Calculated properties

Compound	Symmetry	System	Method	Result
cubic ScCoCuIn	F4̄3m	-	r²SCAN	unit-cell edge length a 6.349 Å
vysotskite (palladium sulfide)	P4₂/m	Pd-site Sb (SbPd) (site 2 of 3), sublattice concentration 1/16	r²SCAN	unit-cell edge length a 6.554 Å; c lattice constant 6.653 Å; average distance from the dopant site to its 4 nearest neighbors 2.622 Å; atomic volume change ΔΩ/Ω0 2.769 %
tetragonal SrMgHfPt₂	I4̄m2	Pt-site Au (AuPt), sublattice concentration 1/10	r²SCAN	unit-cell edge length a 4.381 Å; c lattice constant 11.81 Å; average distance from the dopant site to its 5 nearest neighbors 2.778 Å; atomic volume change ΔΩ/Ω0 0.845 %
tetragonal Pd₅ZnSe	P4/mmm	Se-site S (SSe), sublattice concentration 1/4	r²SCAN	unit-cell edge length a 3.949 Å; c lattice constant 6.937 Å; average distance from the dopant site to its 8 nearest neighbors 2.483 Å; atomic volume change ΔΩ/Ω0 -1.145 %
Ca2Ni4PAs3	C222	Sb substituting for As (4-fold site), 1 in 9	r²SCAN	unit-cell edge length a 5.782 Å; b-axis lattice constant 5.808 Å; c lattice constant 9.544 Å; average distance from the dopant site to its 4 nearest neighbors 2.431 Å; atomic volume change ΔΩ/Ω0 1.837 %
CuBS2	I-42d	As substituting for Cu, 10% As	GGA-PBEsol	unit-cell edge length a 5.027 Å; c lattice constant 8.906 Å; average distance from the dopant site to its 4 nearest neighbors 2.436 Å; atomic volume change ΔΩ/Ω0 2.207 %
rhombohedral Sc₂Ru₃Ni	R3̄m	Sc-site Hf (HfSc), sublattice concentration 1/8	r²SCAN	unit-cell edge length a 5.091 Å; c lattice constant 12.40 Å; average distance from the dopant site to its 16 nearest neighbors 3.007 Å; atomic volume change ΔΩ/Ω0 -0.012 %
LiNbO3-type ZnSnO3	R3c	Ge substituting for O, 1 in 24	HSE	unit-cell edge length a 5.373 Å; c lattice constant 14.22 Å; atomic volume change ΔΩ/Ω0 5.431 %
cubic TaMn₂Si	Fm3̄m	-	r²SCAN	unit-cell edge length a 5.830 Å
tetragonal Ti₅RhPd₄	P4/mmm	-	r²SCAN	unit-cell edge length a 2.850 Å; c lattice constant 18.74 Å; crystal density 8.376 g/cm³; mean nearest-neighbour (NN) spacing 2.738 Å; minimum atomic pair distance r_min 2.673 Å
Hg3S2Te	Cc	-	r²SCAN	unit-cell edge length a 7.517 Å; b-axis lattice constant 13.07 Å; c lattice constant 7.514 Å; crystal density 7.566 g/cm³; mean nearest-neighbour (NN) spacing 2.610 Å; interaxial angle β in the conventional cell 109.3 deg
rhombohedral Sr₃ScRhO₆	R3̄c	Sr-site Ag (AgSr), sublattice concentration 1/12	r²SCAN	unit-cell edge length a 9.683 Å; c lattice constant 11.00 Å; average distance from the dopant site to its 8 nearest neighbors 2.686 Å; atomic volume change ΔΩ/Ω0 -0.153 %